Simulation summary

Within SevenNet-0 (machine-learned potential), Cu2SrSiS4 (space group I-42m) (remark: without LO-TO splitting) is found to have a highest phonon wavenumber at q = 0 (without LO–TO splitting) of 466 cm^-1. Within r²SCAN, Ag3SbTe4 (space group I-42m) (remark: without LO-TO splitting) is found to have a highest phonon wavenumber at q = 0 (without LO–TO splitting) of 173 cm^-1. Within HSEsol, Zr2Hf2As (space group P-3m1) (remark: without LO-TO splitting) is found to have a highest phonon wavenumber at q = 0 (without LO–TO splitting) of 260 cm^-1. Within GGA-PBEsol, Mn2Co3Al (space group Cmmm) (+0.75% biaxial strain in the (100) plane) (remark: without LO-TO splitting) is found to have a highest phonon wavenumber at q = 0 (without LO–TO splitting) of 383 cm^-1. ordered CsSr0.5Ca0.5Br3 (space group Fm-3m) was studied in HSE (remark: without LO-TO splitting), where its highest phonon wavenumber at q = 0 (without LO–TO splitting) equals 199 cm^-1. ordered Mg0.8Zn0.2S0.2Se0.8 (space group R3m) was studied in MACE-MPA-0 (machine-learned potential) (remark: without LO-TO splitting), where its highest phonon wavenumber at q = 0 (without LO–TO splitting) equals 359 cm^-1. Zn4AsPN6 (space group Cm) (+1% biaxial strain in the (010) plane) was studied in r²SCAN (remark: without LO-TO splitting), where its highest phonon wavenumber at q = 0 (without LO–TO splitting) equals 939 cm^-1. Within SevenNet-l3i5 (machine-learned potential), HfZr3N2 (space group Amm2) (remark: without LO-TO splitting) is found to have a highest phonon wavenumber at q = 0 (without LO–TO splitting) of 476 cm^-1. platinum ditelluride (space group P-3m1) ((0001) biaxial strain, ε = -2.4%) was studied in GGA-PBEsol (remark: doubtful: it relaxed to a cell whose proportions differ from the given one's by over 8%; without LO-TO splitting), where its highest phonon wavenumber at q = 0 (without LO–TO splitting) equals 178 cm^-1. Na2CsSbO4 (space group I-42m) was studied in r²SCAN (remark: without LO-TO splitting), where its highest phonon wavenumber at q = 0 (without LO–TO splitting) equals 717 cm^-1. Within MACE-MPA-0+D3(BJ) (machine-learned potential), TiZr2Se3S3 (space group P1) (remark: without LO-TO splitting) is found to have a highest phonon wavenumber at q = 0 (without LO–TO splitting) of 313 cm^-1. CaMg2Bi2 (space group P-3m1) (at 2 GPa) was studied in GGA-PBEsol (remark: without LO-TO splitting), where its highest phonon wavenumber at q = 0 (without LO–TO splitting) equals 244 cm^-1. Within GGA-PBEsol, AlWSe4 (space group C2/m) (remark: without LO-TO splitting) is found to have a highest phonon wavenumber at q = 0 (without LO–TO splitting) of 344 cm^-1. CsCl3 (space group R-3m) was studied in GGA-PBEsol (remark: without LO-TO splitting), where its highest phonon wavenumber at q = 0 (without LO–TO splitting) equals 273 cm^-1. Within GGA-PBEsol, ordered Sn0.2Ge0.1Si0.7 (space group R3m) (remark: without LO-TO splitting) is found to have a highest phonon wavenumber at q = 0 (without LO–TO splitting) of 475 cm^-1. Within GGA-PBEsol, GaNi2Pd (space group P4/mmm) ((110) biaxial strain, ε = -1.6%) (remark: without LO-TO splitting) is found to have a highest phonon wavenumber at q = 0 (without LO–TO splitting) of 279 cm^-1. IrPt2Ag (space group Pmmm) (on the lattice of IrPt2Cu) was studied in HSE (remark: without LO-TO splitting), where its highest phonon wavenumber at q = 0 (without LO–TO splitting) equals 245 cm^-1. SnZnS3 (space group R-3) was studied in HSE06+D3(BJ) (remark: without LO-TO splitting), where its highest phonon wavenumber at q = 0 (without LO–TO splitting) equals 380 cm^-1. Within MACE-MPA-0 (machine-learned potential), PtCaSi (space group P4/nmm) (remark: without LO-TO splitting) is found to have a highest phonon wavenumber at q = 0 (without LO–TO splitting) of 269 cm^-1. Within r2SCAN+rVV10, α-lead(II) oxide (space group P4/nmm) (+0.8% uniaxial strain parallel to [100]) (remark: without LO-TO splitting) is found to have a highest phonon wavenumber at q = 0 (without LO–TO splitting) of 422 cm^-1. MgK2GeTe4 (space group I-42m) was studied in PET-OMAD-S (machine-learned potential) (remark: without LO-TO splitting), where its highest phonon wavenumber at q = 0 (without LO–TO splitting) equals 261 cm^-1. Ge2Si2C (space group R3m) ((0001) biaxial strain, ε = +2.4%) was studied in r²SCAN (remark: without LO-TO splitting), where its highest phonon wavenumber at q = 0 (without LO–TO splitting) equals 788 cm^-1. Al6CoLa (space group P4/mmm) was studied in GGA-PBEsol (remark: without LO-TO splitting), where its highest phonon wavenumber at q = 0 (without LO–TO splitting) equals 426 cm^-1. tetragonal yttrium dicarbide (+1% uniaxial strain parallel to [110]) was studied in GGA-PBEsol (remark: without LO-TO splitting), where its highest phonon wavenumber at q = 0 (without LO–TO splitting) equals 1649 cm^-1. Pt3Ru3MoTa (space group P-6m2) was studied in PET-OMAD-S (machine-learned potential) (remark: without LO-TO splitting), where its highest phonon wavenumber at q = 0 (without LO–TO splitting) equals 237 cm^-1. Within MACE-MPA-0 (machine-learned potential), Heusler FeCo2Ge (space group Fm-3m) (remark: without LO-TO splitting) is found to have a highest phonon wavenumber at q = 0 (without LO–TO splitting) of 219 cm^-1. ZnRhIrTa (space group I-4m2) (uniaxial strain ∥ [001]: +1.5%, transverse dimensions constant) was studied in PET-OMat-S (machine-learned potential) (remark: without LO-TO splitting), where its highest phonon wavenumber at q = 0 (without LO–TO splitting) equals 187 cm^-1. niobium diphosphide (space group C2/m) ((001) biaxial strain, ε = -0.5%) was studied in r²SCAN (remark: without LO-TO splitting), where its highest phonon wavenumber at q = 0 (without LO–TO splitting) equals 443 cm^-1. Within PET-OMAD-S (machine-learned potential), WC-type ruthenium monoboride (remark: without LO-TO splitting) is found to have a highest phonon wavenumber at q = 0 (without LO–TO splitting) of 573 cm^-1. manganese monogermanide (space group P6/mmm) was studied in PET-OMat-S (machine-learned potential) (remark: without LO-TO splitting), where its highest phonon wavenumber at q = 0 (without LO–TO splitting) equals 311 cm^-1. Within HSE, SnIrRuMg (space group F-43m) (remark: without LO-TO splitting) is found to have a highest phonon wavenumber at q = 0 (without LO–TO splitting) of 312 cm^-1. Within r2SCAN+D3(BJ), In2Te5 (space group C2/m) (remark: without LO-TO splitting) is found to have a highest phonon wavenumber at q = 0 (without LO–TO splitting) of 203 cm^-1.